Computed values

Compound; Case; Functional; Remark; Reactive adsorption energy from the gas (negative if exothermic) [eV]
Cl2/Si(100)-p(2×2), clean surface with buckled dimers; coverage 0.85 per nm², reacted: split into 2 × Cl (on Si), 1 Cl-Cl bond opened; HSE06-D3//r2SCAN+rVV10; the same calculation in r2SCAN+rVV10 missed its lab check; -5.59
Al(NMe2)3 adsorbed on amorphous HfO2 with 6.7 OH per nm²; coverage 0.84 per nm², reacted: AlC6H19N3 (with H from the surface, on Hf and O); rev-vdW-DF2//r2SCAN+rVV10; "not checked against measurements; one small patch, and a learned potential made the glass; counts from the monomer, though the vapour can be largely dimers; other products may be lower"; -2.68
SiH3(NMe2) adsorbed on hydroxylated wurtzite ZnO(10-10), with 3.0 terminal OH, 3.0 bridging OH and 3.0 H2O per nm²; coverage 0.75 per nm², reacted: SiC2H10N (with H from the surface, on O); RPBE-D3//r2SCAN+rVV10; "not checked against measurements; other products may be lower"; -0.72
trimethylgallium (TMG) on pristine In0.5Ga0.5As(110); coverage 0.69 per nm², reacted: split into GaC2H6 (on As) and CH3 (on Ga), 1 Ga-C bond opened; RPBE-D3//r2SCAN+rVV10; "the same calculation in r2SCAN+rVV10 missed its lab check; the alloy is an ordered stand-in; other products may be lower"; -1.14
NH adsorbed on β-Si3N4(0001) with 6.0 NH2 and 6.0 NH per nm²; coverage 0.67 per nm², reacted: N2H3 (with NH2 from the surface, on Si); rev-vdW-DF2//r2SCAN+rVV10; "not checked against measurements; other products may be lower"; -2.78
SiH2Cl2 adsorbed on bare rutile TiO2(110); coverage 0.87 per nm², reacted: split into SiHCl2 (on O and Ti) and H (on O), 1 Si-H bond opened; HSE06-D3//r2SCAN+rVV10; "not checked against measurements; electrons probably enter the slab's conduction band, so it's sensitive to the cell and method; depends on the slab's thickness; other products may be lower"; -1.56
MeSH adsorbed on bare Mo(110); coverage 0.89 per nm², reacted: split into CH3S (on Mo) and H (on Mo), 1 S-H bond opened; vdW-DF2; "the same calculation in r2SCAN+rVV10 missed its lab check; other products may be lower"; -2.44
SiH(NMe2)3 adsorbed on bare Ni(111); coverage 1.20 per nm², reacted: split into SiC6H18N3 (on Ni) and H (on Ni), 1 Si-H bond opened; rev-vdW-DF2; "the same calculation in r2SCAN+rVV10 missed its lab check; other products may be lower"; -2.40
CO2 adsorbed on α-cristobalite SiO2(101) with 2.4 OSiMe3 and 2.4 OH per nm²; coverage 0.61 per nm², reacted: C2H3O2 (with CH3 from the surface, on Si); HSE06-D3//r2SCAN+rVV10; "not checked against measurements; one of several forms of this termination; other products may be lower"; -1.10
Si(nPr)Cl3 adsorbed on hydroxylated monoclinic ZrO2(-111), with 4.5 bridging OH per nm²; coverage 0.75 per nm², reacted: split into SiC3H7Cl2 (on O and Zr) and Cl (on Zr), 1 Si-Cl bond opened; HSE06-D3//r2SCAN+rVV10; "not checked against measurements; other products may be lower"; -2.87
SiMe3(OH) adsorbed on bare α-Al2O3(0001); coverage 0.73 per nm², reacted: split into SiC2H7O (on Al and O) and CH3 (on Al), 1 Si-C bond opened; ωB97M-V//r2SCAN+rVV10; "not checked against measurements; other products may be lower"; -2.12
hexafluorobutadiene adsorbed on bare AlN(10-10); coverage 1.08 per nm², reacted: split into 3 × F (on Al) and C4F3 (on Al and N), 3 C-F bonds opened; rev-vdW-DF2//r2SCAN+rVV10; "not checked against measurements; other products may be lower"; -9.08